DFT results

orthorhombic YCoSn<sub>2</sub> [Cmcm, no. 63] by r²SCAN -> computed SOC-corrected band gap 0.00 eV
C16H20N2O6 [P-1] by HSE06 -> computed band-gap energy 4.40 eV
tetragonal Nb<sub>5</sub>Si<sub>3</sub> (pentaniobium trisilicide) [I4/mcm, no. 140] by r²SCAN -> average Bader charge of Nb 0.74 e, average Bader charge of Si -1.24 e
tetragonal Ni<sub>12</sub>CuAl<sub>3</sub> [P4/mmm, no. 123] by r²SCAN -> magnetic moment per atom 0.30 μ_B/atom
monoclinic MnHfO<sub>4</sub> [P2/c, no. 13] by r²SCAN+U -> hole effective mass m<sub>h</sub>* at 7° from [001] 1.7 m_e, hole effective mass along b 7.8 m_e, hole effective mass at 7 degrees from the direction perpendicular to the bc plane 11 m_e
hexagonal CaCuSb [P6<sub>3</sub>/mmc, no. 194] by r²SCAN -> optical reflectivity R at 450 nm 53 %, optical reflectivity R at 550 nm 54 %, optical reflectivity R at 633 nm 54 %, optical reflectivity R at 650 nm 54 %
ScWC2 [R-3m] by r²SCAN -> ε<sub>2</sub>^inter(0.5 eV) 9.5, ε<sub>2</sub>^inter(0.75 eV) 12, ε<sub>2</sub>^inter(1 eV) 18, ε<sub>2</sub>^inter(1.25 eV) 19, ε<sub>2</sub>^inter(1.5 eV) 12, ε<sub>2</sub>^inter(2 eV) 13
cubic Ti<sub>2</sub>VMo [F-43m, no. 216] by r²SCAN -> absorption cross section per unit volume of a small sphere in water from 400 to 700 nm 13 μm²/μm³, absorption cross section per unit volume of a small sphere in water from 700 to 1350 nm 4.4 μm²/μm³
tetragonal NbSiSb [P4/nmm, no. 129] by r²SCAN -> absorptive part ε<sub>2</sub> of the interband dielectric function averaged from 800 to 2500 nm 14
monoclinic Zr<sub>2</sub>PtGa<sub>2</sub> [C2/m, no. 12] by r²SCAN -> average Bader charge of Zr 1.53 e, average Bader charge of Pt -1.78 e, average Bader charge of Ga -0.63 e
tetragonal La<sub>2</sub>TiPt<sub>4</sub>Ga<sub>3</sub> [P-4m2, no. 115] by r²SCAN -> computed band-gap energy 0.00 eV
monoclinic LaNbO<sub>4</sub> (lanthanum niobate) [P2/c, no. 13] by r²SCAN -> stiffness coefficient c<sub>11</sub> 262 GPa, stiffness coefficient c<sub>12</sub> 98.7 GPa, stiffness coefficient c<sub>13</sub> 126 GPa, stiffness coefficient c<sub>22</sub> 180 GPa, stiffness coefficient c<sub>23</sub> 95.0 GPa, stiffness coefficient c<sub>33</sub> 241 GPa
monoclinic YMoN<sub>3</sub> [C2/c, no. 15] by r²SCAN -> computed hydrostatic deformation potential of the lowest direct gap (dE/d ln V) -2.79 eV, inverse volume compressibility 43.7 GPa
orthorhombic V<sub>2</sub>O<sub>5</sub> (vanadia) [Pbam, no. 55] by r²SCAN -> density of states effective mass for electrons 1.4 m_e, effective DOS N<sub>c</sub> (T = 300 K) 4.3e+19 cm⁻³, energy of the next conduction band above the lowest one 0.21 eV, hole effective mass m<sub>p</sub>* 2.6 m_e, valence-band density-of-states effective mass 3.7 m_e, hole effective density of states (Nv) at 300 K 1.8e+20 cm⁻³
Mg6Ni2Ag [Immm] by r²SCAN -> ε<sub>2</sub>^inter(3 eV) 8.8, ε<sub>2</sub>^inter(5 eV) 2.2
La12Co5Ru [C2/m] by r²SCAN+rVV10 -> minimum La–Co interatomic distance 2.74 Å, minimum La–Ru interatomic distance 2.80 Å